compound  symmetry  functional  magnetic moment [μB per atom]
Mg7RhMo16O32  I-42m  r²SCAN+U  0.00